{"compound": "a 5-atom Ag cluster on α-cristobalite SiO2(101) with 2.4 OSiMe3 and 2.4 OH per nm²", "system": "lowest flat-lying form", "method": "r2SCAN+rVV10", "remark": "may include a change of the surface itself; an atom lies within the surface; the program warned about an electronic state; the flat form isn't level", "shortest Ag-Ag distance in the cluster [angstrom]": 2.66, "minimum distance to surface H atoms [angstrom]": 2.43, "qB(cluster) [e]": 0.18, "sum of the Hirshfeld spin moments of the cluster atoms [Bohr magnetons]": 0.8, "adhesion energy relative to the free cluster frozen in its supported geometry (positive = bound) [eV]": 1.49}